DFT results

freestanding (101)-oriented tetragonal Hf0.5Zr0.5O2 (P42/nmc) thin film with a thickness of 8 cation layers, indexed on a 3.6 × 3.6 × 5.2 Å cell, Hf and Zr in alternate planes, in-plane lattice relaxed, with areas as cut, bare by PBEsol on r²SCAN+rVV10 geometries (remark: not checked against measurements) -> surface energy per unit area (mean of both faces) 1.10 J/m2, E − E(bulk monoclinic P21/c) 299.7 meV per cation, energy of the parent bulk crystal relative to the bulk monoclinic (P21/c) phase 106.6 meV per cation, size of the vacuum-level shift from one face to the other 0.23 eV
slab model of the orthorhombic Pca21 ZrO2 (100) surface (free-standing, 6 cation layers), polar axis c, with 1 × (3 O replaced by 2 N) on each face per 26 Å² cell by LDA on r²SCAN+rVV10 geometries (remark: not checked against measurements) -> surface energy per unit area (mean of both faces, relative to the crystal and free NH3 and H2O at 0 K) 5.22 J/m2, excess energy over the bulk monoclinic (P21/c) polymorph and free NH3 and H2O molecules at 0 K 1438.7 meV per cation, energy of the parent bulk crystal relative to the bulk monoclinic (P21/c) phase 40.1 meV per cation, ΔE per 3 O → 2 N substitution (vs. bare film, NH3 in, H2O out, negative if favorable) 5.601 eV, size of the vacuum-level shift from one face to the other 0.04 eV
slab model of the orthorhombic Pca21 HfO2 (100) surface (free-standing, 6 cation layers), polar axis c, at -3% biaxial strain, bare by one-shot HSE06 on r²SCAN+rVV10 orbitals and geometries (remark: not checked against measurements) -> surface energy per unit area (mean of both faces, relative to the equally strained crystal) 1.56 J/m2, ΔE vs. unstrained bulk m-phase (P21/c) 551.0 meV per cation, energy of the equally strained parent crystal relative to the unstrained bulk monoclinic (P21/c) phase 164.3 meV per cation